First-principles data

When Sr6AlInN6 [P-6] is calculated with PW91, the electron effective mass is 0.19 m_0. When Al3In2BN6 [P1] is calculated with DFT (r2SCAN), the electron effective mass is 0.31 m_0. We ran PBE+D3(BJ) on a freestanding sheet of bismuthinite (bismuth(III) sulfide) [Pnma, No. 62] (N = 2 layers) and found that its electron effective mass is 0.26 m_0. We ran r2SCAN+rVV10 on a freestanding sheet of alpha-germanium selenide [Pnma, No. 62] (N = 2 layers) and found that its electron effective mass is 0.18 m_0. When rhombohedral BiSbSe2Te [R3m, No. 160] is calculated with PBE+D3(BJ), the electron effective mass is 0.12 m_0. We ran DFT (r2SCAN) on rhombohedral NaInS2 [R-3m, No. 166] (remark: doubtful) and found that its electron effective mass is 0.42 m_0. When orthorhombic ZrHf2TiO8 [C222, No. 21] is calculated with DFT-PBE, the electron effective mass is 0.95 m_0. We ran rev-vdW-DF2 on monoclinic Sn4P4I3Br [Cm, No. 8] and found that its electron effective mass is 0.46 m_0. When triclinic TiSnSiO6 [P1, No. 1] is calculated with DFT-PBEsol, the electron effective mass is 1.05 m_0. When YInAl2O6 [Imm2] is calculated with DFT-PBE, the electron effective mass is 0.37 m_0. When triclinic In2Ga3AlAs3P3 [P1, No. 1] is calculated with DFT-PBE, the electron effective mass is 0.05 m_0. When cubic MgZnIn4O8 [F-43m, No. 216] is calculated with AM05, the electron effective mass is 0.20 m_0. We ran DFT-PBEsol on Ag3VO4 [C2/c] and found that its electron effective mass is 1.31 m_0. We ran DFT-PBE on TiSnSi8C10 [Pm] and found that its electron effective mass is 0.43 m_0. We ran vdW-DF-cx on a freestanding sheet of rhombohedral scandium(III) telluride [R-3m, No. 166] (N = 2 layers) and found that its electron effective mass is 0.47 m_0. When trigonal YSc2F9 [P-3m1, No. 164] is calculated with DFT-PBE (remark: doubtful), the electron effective mass is 2.13 m_0. When orthorhombic sodium selenate [Fddd, No. 70] is calculated with DFT-PBE, the electron effective mass is 0.55 m_0. When tetragonal CaMgWMoO8 [I-4, No. 82] is calculated with DFT (r2SCAN), the electron effective mass is 2.06 m_0. When monoclinic Ge3Si3N8 [C2, No. 5] is calculated with DFT (r2SCAN), the electron effective mass is 0.36 m_0. When In3Ga2P5 [Imm2] is calculated with DFT-PBE, the electron effective mass is 0.06 m_0. When a freestanding sheet of orthorhombic WMoTe4 [Pmma, No. 51] (1 ML) is calculated with rev-vdW-DF2, the electron effective mass is 0.46 m_0. When rhombohedral MoSeTe [R3m, No. 160] is calculated with DFT (LDA), the electron effective mass is 0.49 m_0. When monoclinic Ge4SnSiN8 [Pm, No. 6] is calculated with vdW-DF-cx, the electron effective mass is 0.26 m_0. When a freestanding sheet of monoclinic Hf2SSe3 [Pm, No. 6] (N = 2 layers) is calculated with r2SCAN+D3(BJ), the electron effective mass is 0.39 m_0. We ran PBE+D3 on a freestanding sheet of monoclinic In2Ga2SSe3 [Cm, No. 8] (1 ML) and found that its electron effective mass is 0.17 m_0. We ran DFT (LDA) on a freestanding sheet of monoclinic In2TeSe [C2/m, No. 12] (1 ML) and found that its electron effective mass is 0.38 m_0. When triclinic Zn3CdSe4O12 [P-1, No. 2] is calculated with DFT-PBEsol, the electron effective mass is 0.64 m_0. When orthorhombic cesium strontium chloride [Cmcm, No. 63] is calculated with DFT-PBEsol, the electron effective mass is 0.42 m_0. We ran LAK on a freestanding sheet of rhombohedral SnSb2Se2Te2 [R3m, No. 160] (1 ML) and found that its electron effective mass is 0.72 m_0. When orthorhombic scandium tantalate [Cmc2_1, No. 36] is calculated with DFT-PBE (remark: doubtful), the electron effective mass is 2.17 m_0. When monoclinic Li4AlGa3O8 [C2, No. 5] is calculated with DFT-PBEsol, the electron effective mass is 0.42 m_0. We ran DFT-PBE on BeZnCdTe3 [Cc] and found that its electron effective mass is 0.12 m_0.